{"formula": "Cd2ZnSe2Te", "sg": "I-4m2", "xc": "HSEsol", "calculated lowest direct band-gap energy E_dir [eV]": 1.294}